First-principles data

Crystal & Symmetry & System & expt. & Theory & Remark & Result \\
\hline
rhombohedral Lu8O8H7F & No. 160 & - & - & r2SCAN+rVV10 & - & calculated electronic band gap 3.42 eV \\
tetragonal Pd5AuAs (palladium gold arsenide) & No. 123 & platinum at the palladium position (11-fold site), 1 of 20 replaced & - & hybrid DFT (HSE06) & - & substitutional energy 0.24 eV \\
orthorhombic AgAlSnSe4 (silver aluminum tin selenide) & No. 74 & - & AgAlSnSe4 (tetragonal): band gap 1.85 eV & DFT (r2SCAN) & - & calculated width of the largest electronic gap close to E_F 0.319 eV; calculated energy gap between occupied and unoccupied states 0.319 eV \\
trigonal AgTlSnF6 (silver thallium tin fluoride) & No. 149 & - & - & DFT (r2SCAN) & - & cell parameter a 6.071 Å; unit-cell edge length c 5.353 Å \\
cubic Pd2P (palladium phosphide) & No. 225 & - & - & HISS & - & electronic DOS in a window of about ±0.4 eV centered on the Fermi energy 0.512 states/eV per atom \\
monoclinic ZnHgSSe & No. 8 & - & - & DFT (r2SCAN) & - & cell volume per atom 24.3 Å^3/atom \\
ScZnGaAl & Pmmm & neutral Al-on-Ga antisite, 32-atom cell & - & r2SCAN+SOC & - & electronic DOS in a window of about ±0.4 eV centered on the Fermi energy 0.295 states/eV per atom \\
tetragonal ScHf4N4 (scandium hafnium nitride) & No. 87 & (001) surface, 9.0 Å slab & - & BLYP & - & vacuum work function 1.84 eV \\
monoclinic CuSr2P2O8 & No. 12 & neutral native oxygen interstitial, 26-atom simulation cell, with respect to the elemental phases & - & hybrid DFT (HSE06) & not the ground state & E_form 1.83 eV \\
monoclinic PtSeTe & No. 11 & (010) surface, 5.9 Å slab & - & AM05 & doubtful: it includes the strain energy of another functional's geometry & specific surface energy 0.84 J/m2 \\
orthorhombic TiNbW2N4 (titanium niobium tungsten nitride) & No. 38 & neutral vacancy on the tungsten sublattice (site 1 of 2), 24-atom simulation cell, with respect to the elemental phases & - & hybrid DFT (HSE06) & doubtful: it includes the strain energy of another functional's geometry & E_form 1.67 eV \\
hexagonal Au3Ag2Bi3 intermetallic & No. 193 & zinc at the silver position, 1 of 8 replaced & - & DFT (r2SCAN) & - & cell parameter a 8.544 Å; unit-cell edge length c 5.724 Å; ⟨d_NN⟩ (dopant site, 8-fold coordination) 2.827 Å; ΔV/V (per-atom volumes) -0.420 % \\